rev-vdW-DF2//r²SCAN+rVV10 predicts that the reaction Ge-O-H* + ZnEt2 → Ge-O-ZnEt* + C2H6 (next cycle's ligand exchange; following O-H* + GeCl4 → O-GeCl3* + HCl and then O-GeCl3* + H2O → O-GeCl2(OH)* + HCl and then O-GeCl2(OH)* + H2O → O-GeCl(OH)2* + HCl and then O-GeCl(OH)2* + H2O → O-Ge(OH)3* + HCl; the grafted Ge is bonded to one O of the surface) on OH-terminated α-cristobalite SiO$_2$(101) with 4.9 OH nm⁻² as single silanols (calculated in a cell of 1.63 square nanometers) (remark: r2SCAN+rVV10 missed its lab check on barriers) has an activation energy from the adsorbed state of 0.86 eV, a saddle-point energy relative to the reactant asymptote of 0.24 eV and a maximum rise in energy from any state to a later one on the full reaction and desorption profile of 0.86 eV.